At the RPBE//r²SCAN+rVV10 level, amorphous HfO2 with 6.7 OH per nm², after adsorbing 1.7 HF per nm² (1.20 nm² cell) (remark: a rebuilt layer, which a real surface needn't reach; one patch of a glass that a learned potential made) shows a shift of the vacuum level from the unmodified surface (against the potential deep in the slab) of 0.32 eV. According to ωB97X-D3(BJ), gaseous Ir(NH2)2⁺ (triplet, cation of: diamidoiridium) (remark: a ground state's spin is unsure) has a Ir-N distance (center to ligand) of 1.844 Å and a N-Ir-N angle of 129 degrees. According to HSE06 on r²SCAN geometries, an O atom (neighbours Ga at 1.87 Å (which has 4 O), Zn at 1.95 Å (4 O), Zn at 1.95 Å (3 O), Zn at 2.22 Å (5 O); 3.2 Å from the defect) at an O vacancy (charge +1; the missing O was bonded to 1 In and 2 Zn; nearest metals Zn at 1.9 Å, Zn at 2.0 Å, In at 2.7 Å, Ga at 3.6 Å and Zn at 3.6 Å) in amorphous InGaZnO4 (cooled at 270 K/ps) (remark: not checked against measurements; a learned potential made the glass; this form is never the stable one in HSE06) has an isotropic ¹⁷O hyperfine coupling of -34.6 MHz, a principal ¹⁷O hyperfine value (smallest in size) of -29.9 MHz, a principal ¹⁷O hyperfine value (middle in size) of -30.1 MHz and a principal ¹⁷O hyperfine value (largest in size) of -43.7 MHz. According to HSE06 ΔSCF on r²SCAN+rVV10 geometries, a Cl atom (in ClOS; bonded to S) of reacted SOCl2 (split into ClOS (on Si) and Cl (on Ge)) on Si0.5Ge0.5(100)-(2×1), with one H on each dimer atom (coverage 0.82 per nm²) (remark: not checked against measurements; one random arrangement of the alloy; other products may be lower; less sure, as electrons probably drifted into a level that the hole pulls down) has a core-level Cl 2p3/2 binding-energy shift (relative to Cl bonded to S in gaseous SOCl2) of -2.14 eV. At the PBE0-D3(BJ)/SMD//B3LYP-D4 level, Si–H bond scission in Si(OH)F2-H by F⁻(aq) (with 3 extra explicit water molecules and 1 M etchant, via an associative route other than the lowest route identified) (remark: this method missed its lab check) shows a Gibbs energy barrier at 25 °C (largest rise from the reactants or any minimum reached first) of 92.6 kJ/mol. At the GGA-PBEsol level, Fe (Im-3m) ((001)[100] shear loading, all other σij = 0) (remark: functionals differ widely for this metal) shows a true shear stress (at 1.4% shear strain) of 1.87 GPa, a true shear stress (at 3.5% shear strain) of 4.59 GPa, a true shear stress (at 7% shear strain) of 9.05 GPa, a true shear stress (at 10.5% shear strain) of 13.0 GPa, a true shear stress (at 14% shear strain) of 16.6 GPa and a true shear stress (at 17.5% shear strain) of 18.9 GPa. According to r²SCAN-D4/SMD//B3LYP-D4, the aqueous cleavage of the Si-O bond of Si(OH)3-OAs(OH)2 (a cluster model of arsenic-doped oxide) by water (3 additional explicit water molecules, pure water, associative mechanism) (remark: this method missed its lab check; the change with temperature is unreliable) has a log10 of the Eyring rate per bond in s⁻¹ (80 °C, in pure water) of 1.4 and a log10 of the Eyring rate per bond in s⁻¹ (160 °C, in pure water) of 1.8. According to optB88-vdW//rev-vdW-DF2, the reaction NbCp(CO)3* → NbCp(CO)2* + CO* on Si-terminated NbSi2(10-12) (remark: this method puts whole depositions too far uphill; the surface itself rearranges) has a reaction energy (each species adsorbed separately) of -0.55 eV. At the binary-encounter-Bethe (BEB) theory on Hartree-Fock orbitals with an ωB97M-V threshold level, gaseous SeMe2 (name: dimethylselenium) (remark: not checked against measurements) shows a peak total electron-impact ionization cross section of 10.4 Å² and an electron energy at the peak of the ionization cross section of 65 eV. According to ωB97X-D3(BJ), the reactant complex of the gas-phase ligand exchange PtF6 + AlH3 → PtHF5 + AlH2F (triplet) has an entropy at 298 K and 1 bar relative to the separated reactants of -116.4 J/(mol K), a F-Al distance (additional bond between the two reactants) of 1.90 Å, a F-Al Mayer bond order (additional bond between the two reactants) of 0.52, a total Hirshfeld charge on the first reactant's atoms of -0.17 e and a net spin population on the first reactant's atoms of 1.04. At the DD-r²SCAN level, a defect pair of a H interstitial and an Y monovacancy in cubic Y2O3 (Ia-3) (ground-state configuration in each charge state) (remark: not checked against measurements) shows a lowest principal value of the elastic dipole (positive if it expands the crystal) (charge -2, Fermi level at the valence band top) of 2.1 eV, a middle principal value of the elastic dipole (positive if it expands the crystal) (charge -2, Fermi level at the valence band top) of 8.7 eV and a highest principal value of the elastic dipole (positive if it expands the crystal) (charge -2, Fermi level at the valence band top) of 9.3 eV. According to harmonic transition-state theory on r²SCAN+rVV10//rev-vdW-DF2, the surface reaction cyclo[CCHCHCHCH]* → cyclo[CCCHCHCH]* + H* over the Si-terminated (10-12) plane of TaSi2 (remark: the same calculation in rev-vdW-DF2 missed its lab check on barriers) has a log10 of the forward rate constant in s⁻¹ (200 °C) of 4.0, a log10 of the forward rate constant in s⁻¹ (300 °C) of 5.7 and a log10 of the forward rate constant in s⁻¹ (400 °C) of 6.8. At the GGA-PBEsol level, Si at an Al site of the [1-10] Σ9 (221) symmetric tilt grain boundary in RuAl with the CsCl structure (1 solute atom per 0.80 nm²) (remark: not checked against measurements) shows a Rice-Wang change in the work of separation per solute atom (negative if embrittling) (solute at its most stable site on either fracture surface) of 0.06 eV. At the r2SCAN meta-GGA level, Cu at the Σ7(321)[-111] symmetric tilt GB in bcc Mo (1.08 solute atoms/nm²) (remark: this method missed its lab check) shows a segregation energy from its most stable site in bulk Mo (negative if bound) (most stable site) of -1.02 eV. According to RPBE on r²SCAN+rVV10 geometries, one Sr atom on free-standing monolayer h-BN with a six-atom hole (one ring) (remark: the same calculation in r2SCAN+rVV10 missed its lab check) has a binding energy (at its deepest site, against the free atom, positive if bound) of 5.26 eV and an energy relative to an adatom on the pristine sheet (at its deepest site) of -5.39 eV. At the PBEsol on rescaled r²SCAN geometries level, a C interstitial in Ir (Fm-3m) (lowest-energy site, C coordinated by 6 Ir, C from CH4 with H2 released) (remark: the same calculation in r2SCAN missed its lab check on heats of solution) shows a solution energy (without zero-point energy) of 4.02 eV and a solution energy (with zero-point energy from r2SCAN) of 3.48 eV. At the r²SCAN with semicore states level, an In atom (bonded to 6 O at 2.15 to 2.28 Å) in non-crystalline In–Ga–Zn oxide with [In]:[Ga]:[Zn] = 3:1:1 (pristine structure from quench run 2) (remark: such values missed their lab check, which had only other elements; a learned potential made the glass) shows a quadrupole coupling C_Q of ¹¹⁵In of -106 MHz. According to r²SCAN on HSE06 geometries, a defect pair of a H interstitial and a F interstitial in m-ZrO2 (charge -1, spin 1/2, about C1 symmetry, nucleus: Zr with 7 O at 2.06 to 2.23 Å, 3.42 Å from the atom with the most spin) (remark: hardly checked against measurements for such a metal; this charge is never the stable one; much of the isotropic part may be the PAW potential's error; the isotropic part is numerically unsure by about 3 MHz; the orbital term is left out, and may be large; the isotropic part lacks core polarization; in a test radical the isotropic part was over 25% off the all-electron value) has an isotropic ⁹¹Zr hyperfine coupling a of -2.03 MHz. At the r²SCAN+rVV10 level, a substrate-free Hf0.5Zr0.5O2 film 5 cation layers thick, cut parallel to the (101) plane of the tetragonal P42/nmc crystal (indexed with a = 3.6 Å, b = 3.6 Å, c = 5.2 Å, alternating Hf/Zr layers, no adsorbates) (remark: not checked against measurements) shows a mean cation Bader charge in cation layer 1 (counted from the surface, mean of both faces) of 2.67 e, a mean cation Bader charge in cation layer 2 (counted from the surface, mean of both faces) of 2.69 e and a mean cation Bader charge in cation layer 3 (counted from the surface, mean of both faces) of 2.69 e. At the ωB97M-V/C-PCM//B3LYP-D4 level, the aqueous cleavage of the Si-P bond of SiH2(OH)-PH2 (a cluster model of phosphorus-doped silicon) by OH⁻ (3 further explicit waters, etchant at 1 mol/L, associative path) (remark: this method missed its lab check) shows a Gibbs energy of the product complex relative to the separated reactants (25 °C) of -79.4 kJ/mol. At the B2GP-PLYP-D3(BJ)//ωB97X-D3(BJ) level, the NCO⁺ + MoCl5 + 2e⁻ fragmentation channel of gas-phase MoCl5(NCO) under electron impact (remark: not checked against measurements) shows a thermochemical threshold energy at 0 K of 13.83 eV. At the transition-state theory on rev-vdW-DF2//r²SCAN+rVV10 level, the reaction O-H* + InCp → O-In* + CpH (InCp = (cyclopentadienyl)indium) on amorphous Al2O3 with 7.2 OH per nm² (1.11 nm² cell, gas at 10 Pa) (remark: this method missed its lab check on sticking probabilities; one patch of a glass that a learned potential made; the slab has a lower form) shows a log10 of the reverse rate constant in s⁻¹ (250 °C) of 7.1 and a log10 of the reaction probability per collision (250 °C) of -3.0. According to r2SCAN meta-GGA, the Σ3 (11-1)/(-1-15)[1-10] asymmetric tilt grain boundary in bcc Ta has a radius of the largest interstitial hole, to the nearest nucleus of 2.01 Å. At the r2SCAN meta-GGA level, off-center B on W's site in W (Im-3m) (remark: not checked against measurements) shows a formation energy relative to that of B's most stable site of 0.64 eV. At the HSE06 hybrid DFT level, the Σ21 (111) twist grain boundary in diamond-cubic Si (remark: not checked against measurements) shows a grain boundary energy of 0.604 J/m². At the DD-PBE0 on HSE06 geometries level, a defect pair of a N monovacancy and substitutional Al on the Si site in β-Si3N4 (charge -1, spin 1/2, on the N site with 3 Si at a mean 1.73 Å, about Cs symmetry, nucleus: Si with 3 N at 1.75 to 1.76 Å, 3.02 Å from the atom with the most spin) shows a net spin on the atom (in its Voronoi cell) of 0.264 electrons. According to r2SCAN meta-GGA, Pt migration by the vacancy mechanism in TiN (Fm-3m) (on N's site, paired with a vacancy of N) (remark: not checked against measurements; activation energies built on it missed their lab check) has a migration barrier (in all three dimensions) of 3.50 eV and a top of the highest hop in which the guest moves (above the lowest guest-vacancy pair) of 1.82 eV. At the DD-PBE0 level, a-InGaZnO (In:Ga:Zn = 1:3:2) with one O atom replaced by Cl (on a threefold-coordinated O site with Ga (1.84, 1.85 Å) and Zn (1.99 Å) neighbors in the pristine host) (remark: a learned potential made the glass; not checked against measurements; one site in one model; includes a lasting rearrangement of the glass) shows a transition level below conduction band (+1/-1) of 0.34 eV. At the ωB97M-V//PBE0-D3(BJ) level, the gas-phase reaction InH2Et → InH + C2H6 (remark: not checked against measurements) shows a reaction enthalpy at 298 K of -25.7 kJ/mol, a Gibbs energy of reaction at 298 K and 1 bar of -59 kJ/mol, a Gibbs energy of reaction at 500 K and 1 bar of -81 kJ/mol and a Gibbs energy of reaction at 700 K and 1 bar of -102 kJ/mol. According to r²SCAN+rVV10, K single atom + 2 V_S2 (adjacent columns) in free-standing 1H-WS2 monolayer (remark: not checked against measurements) has a barrier to pass through the sheet from where it lands of 5.55 eV. At the GGA-PBEsol level, random substitution of cobalt by silicon in CoSi2 (Fm-3m) (5.8 defects per 100 lattice sites, i.e. 17% of the Co sublattice) shows a typical distance from Co to the nearest Co of 3.77 Å, a typical distance from Co to the nearest Si of 2.26 Å and a typical distance from Si to the nearest Si of 2.50 Å. According to LC-ωPBE-D3(BJ)/SMD//B3LYP-D4, the aqueous oxidation of the In-P bond of In(OH)2(H2O)-PH2 (a cluster model of InP) by Cl2 (3 further explicit waters, etchant at 1 mol/L, multistep oxidation) (remark: this method missed its lab check; includes the metal's uptake of water; the metal may hold too few waters) has a Gibbs energy of the reactant complex relative to the separated reactants (25 °C) of 6.8 kJ/mol, a Gibbs energy of the intermediate relative to the separated reactants (with the bond whole and no new group other than water on the metal after the oxidant has split, 25 °C) of -246.7 kJ/mol, a Gibbs energy of the second transition state relative to the separated reactants (In-P breaks, 25 °C) of -238.6 kJ/mol and a Gibbs energy of the product complex relative to the separated reactants (25 °C) of -379.8 kJ/mol.